DFT results

We ran r2SCAN on As2CaLi4 (space group C2/m) and found that its direction-averaged hole mass mh (harmonic mean) is 0.366 mₑ.
We ran AM05 on a (11-20)-oriented surface of BaCa2In2Mg2 (space group R-3m) (film thickness 5.1 Å) and found that its density of states N(E) averaged over approximately EF ± 0.2 eV is 1.030 states/eV per atom.
We ran HSE06 on cobalt on the nickel site in Al8NiZr2 (space group P4/mmm) (site fraction 1/4) and found that its substitution energy is 0.44 eV.
We ran r2SCAN on LaRuIn4 (space group Pmma) and found that its cell parameter a is 8.515 Å, its unit cell dimension b is 4.448 Å, its lattice parameter c is 7.469 Å, its crystal density is 8.210 g/cm^3, its nearest-neighbor distance averaged over all atoms is 2.814 Å and its shortest nearest-neighbor distance is 2.612 Å.
We ran r2SCAN+D3(BJ) on a neutral vacant niobium site (site 4 of 4) in Nb2P3Ta (space group Cm) (48-atom supercell, referenced to the pure elements) and found that its ΔEf is 5.04 eV.
When a neutral Ru vacancy in Ba3Ru2O7 (space group I4/mmm) (24-atom cell) is calculated with HSE06, the density of states N(E) averaged over approximately EF ± 0.4 eV is 0.133 states/eV per atom, the spin polarization near EF is 50.15 %, the M_tot per cell is 6.67 μB and the largest atomic spin magnetic moment is 1.543 μB.
We ran PBEsol on molybdenum on the zirconium site (8-fold site) in D88 Si3Zr5 (site fraction 1/20) and found that its density of states N(E) averaged over approximately EF ± 0.4 eV is 0.541 states/eV per atom.
When a neutral vacant iron site (site 2 of 4) in Fe13Si3 (space group Pm-3m) (32 atoms per supercell) is calculated with PBEsol, the mean outward NN displacement Δr around the defect is -0.072 Å and the maximum host-atom displacement Δr_max is 0.072 Å.
When the (100) surface of AlSiP3 (space group Pnma) (5.9 Å film) is calculated with r2SCAN (remark: doubtful: the cells may differ in a second way, such as a distortion that only some of them made, so their differences needn't come from the stated change), the EA is 3.96 eV.
We ran PBEsol on nitrogen on the sulfur site (2-fold site) in As3In5S3 (space group Pm) (site fraction 1/9) and found that its calculated largest energy gap near the Fermi level is 0.207 eV and its calculated electronic gap between occupied and empty levels is 0.207 eV.
When a (11-20)-oriented surface of AlCu2Ni (space group R3m) (film thickness 5.2 Å) is calculated with HISS, the density of states N(E) averaged over approximately EF ± 0.2 eV is 0.349 states/eV per atom.
When AlPtZn2 (space group P6_3/mmc) is calculated with MN12-L, the density of states N(E) averaged over approximately EF ± 0.4 eV is 0.222 states/eV per atom.
When phosphorus on the tellurium site in Se2TeY2 (space group Immm) (site fraction 1/7) is calculated with vdW-DF-C09 (remark: doubtful: it includes the strain energy of another functional's geometry), the substitution energy is 1.69 eV.
We ran r2SCAN on Co3Ga2Li (space group P4/mmm) (remark: doubtful) and found that its compression modulus is 132 GPa.
We ran GAM on antimony on the phosphorus site (next to 4 Cu and 3 Zr) in Cu2P3Zr2 (space group P-1) (site fraction 1/12) and found that its density of states N(E) averaged over approximately EF ± 0.4 eV is 0.385 states/eV per atom.
When the (110) surface of YAlC (space group Cmcm) (9.7 Å film) is calculated with rMS-RPBEl (remark: doubtful: it includes the strain energy of another functional's geometry), the surface energy γ is 2.02 J/m2.
We ran r2SCAN+SOC on the (100) surface of MgNb2Ir2 (space group P4/mbm) (11.5 Å film) and found that its work function Φ is 4.14 eV.
When palladium on the nickel site in Al10MoNi (space group R-3) (site fraction 1/4) is calculated with SOGGA, the substitution energy is -0.68 eV.
When a (100)-oriented surface of CaMgP4Si2 (space group I-4) (film thickness 9.5 Å) is calculated with PBEsol, the calculated energy band gap is 0.69 eV.
We ran MACE-MPA-0 (machine-learned potential) on a neutral selenium antisite on the tin site (site 2 of 2) in Pb4Se5Sn2Te (space group P3m1) (36-atom supercell, referenced to the pure elements) and found that its ΔEf is 1.40 eV.
We ran PBEsol on Sc3PTe (space group P21/m) (remark: without LO-TO splitting) and found that its highest Γ-point phonon frequency is 365 cm-1.
We ran PBEsol on AuInPd4 (space group C2/m) and found that its compression modulus is 179 GPa.
We ran BEEF-vdW on a neutral fluorine interstitial defect in CdMg6O8Zn (space group C2/m) (32-atom supercell, referenced to the pure elements) (remark: doubtful: it includes the strain energy of another functional's geometry) and found that its ΔEf is 1.13 eV.
We ran HSE12s on ZrNbN (space group P4/nmm) and found that its calculated energy band gap is 0.00 eV.